Computed values

gaseous MgCp2(NH3), name: amminebis(cyclopentadienyl)magnesium / binary-encounter-Bethe (BEB) theory on Hartree-Fock orbitals with an ωB97M-V threshold (remark: this method missed its lab check) / maximum total electron-impact ionization cross section 28.3 Å²
gaseous SbH2Ph, name: dihydrido(phenyl)antimony / binary-encounter-Bethe (BEB) theory on G0W0 levels//ωB97X-D3(BJ) (remark: this method missed its lab check) / maximum total electron-impact ionization cross section 19.7 Å²
gaseous GaI, name: gallium monoiodide / binary-encounter-Bethe (BEB) theory on G0W0 levels//ωB97X-D3(BJ) (remark: this method missed its lab check) / maximum total electron-impact ionization cross section 9.54 Å²
gaseous Pt(CO)2(NCMe), name: (acetonitrile)dicarbonylplatinum / binary-encounter-Bethe (BEB) theory on Hartree-Fock orbitals with an ωB97M-V threshold (remark: not checked against measurements) / maximum total electron-impact ionization cross section 16.5 Å² / peak position of the electron-impact ionization cross section 86 eV
gaseous Hf(NMe2)3(OAc), name: (acetato)tris(dimethylamido)hafnium / binary-encounter-Bethe (BEB) theory on G0W0 levels//ωB97X-D3(BJ) (remark: not checked against measurements) / maximum total electron-impact ionization cross section 39.3 Å² / peak position of the electron-impact ionization cross section 76 eV
gaseous Ru(MeCp)(dmpd), name: (2,4-dimethylpentadienyl)(methylcyclopentadienyl)ruthenium / binary-encounter-Bethe (BEB) theory on G0W0 levels//ωB97X-D3(BJ) (remark: not checked against measurements) / maximum total electron-impact ionization cross section 42.5 Å² / peak position of the electron-impact ionization cross section 70 eV
gaseous SiI(OMe), name: iodo(methoxo)silicon / binary-encounter-Bethe (BEB) theory on G0W0 levels//ωB97X-D3(BJ) (remark: this method missed its lab check) / maximum total electron-impact ionization cross section 13.7 Å²
gaseous BH3(NCMe), name: (acetonitrile)trihydridoboron / binary-encounter-Bethe (BEB) theory on Hartree-Fock orbitals with an ωB97M-V threshold (remark: this method missed its lab check) / maximum total electron-impact ionization cross section 9.23 Å²
gaseous GeCl3(OH), name: trichloro(hydroxy)germane / binary-encounter-Bethe (BEB) theory on G0W0 levels//ωB97X-D3(BJ) (remark: this method missed its lab check) / maximum total electron-impact ionization cross section 14.4 Å²
gaseous Pd(OH)(hfac), name: (hexafluoroacetylacetonato)(hydroxo)palladium / binary-encounter-Bethe (BEB) theory on Hartree-Fock orbitals with an ωB97M-V threshold (remark: not checked against measurements) / maximum total electron-impact ionization cross section 20.9 Å² / peak position of the electron-impact ionization cross section 110 eV
gaseous HfF3(NH3), name: amminetrifluorohafnium / binary-encounter-Bethe (BEB) theory on G0W0 levels//ωB97X-D3(BJ) (remark: not checked against measurements) / maximum total electron-impact ionization cross section 11.1 Å² / peak position of the electron-impact ionization cross section 94 eV
gaseous PMe2(tBu), name: (tert-butyl)dimethylphosphine / binary-encounter-Bethe (BEB) theory on Hartree-Fock orbitals with an ωB97M-V threshold (remark: this method missed its lab check) / maximum total electron-impact ionization cross section 20.1 Å²
gaseous BiOF, name: fluorooxobismuth / binary-encounter-Bethe (BEB) theory on G0W0 levels//ωB97X-D3(BJ) (remark: this method missed its lab check) / maximum total electron-impact ionization cross section 7.27 Å²
gaseous IrH(chd), name: (1,3-cyclohexadiene)hydridoiridium / binary-encounter-Bethe (BEB) theory on G0W0 levels//ωB97X-D3(BJ) (remark: not checked against measurements) / maximum total electron-impact ionization cross section 24.1 Å² / peak position of the electron-impact ionization cross section 69 eV
gaseous ZrF(NH2), name: amidofluorozirconium / binary-encounter-Bethe (BEB) theory on G0W0 levels//ωB97X-D3(BJ) (remark: not checked against measurements; a ground state's spin is unsure) / maximum total electron-impact ionization cross section 9.81 Å² / peak position of the electron-impact ionization cross section 72 eV
gaseous InMe2(SiH3), name: dimethyl(silyl)indium / binary-encounter-Bethe (BEB) theory on G0W0 levels//ωB97X-D3(BJ) (remark: this method missed its lab check) / maximum total electron-impact ionization cross section 16.1 Å²